{"formula": "Co₂Pt₂Ni₃", "sg": "C2/m, #12", "xc": "PBEsol", "total magnetic moment per atom [μB per atom]": 0.90}
{"formula": "U₂Fe₂Sn", "sg": "P4/mbm, #127", "case": "(1 0 0) facet, 7.2 Å film", "xc": "PBEsol", "total magnetic moment per atom [μB per atom]": 0.34}
{"formula": "GdCoSi₃", "sg": "I4mm, #107", "xc": "PBEsol", "total magnetic moment per atom [μB per atom]": 1.37}
{"formula": "Fe₃Al₄", "sg": "I4/mmm, #139", "case": "(1 0 0) facet, 7.4 Å film", "xc": "HISS", "remark": "doubtful: the cells may be in different spin or electronic states, so their differences needn't come from the stated change", "total magnetic moment per atom [μB per atom]": 1.04}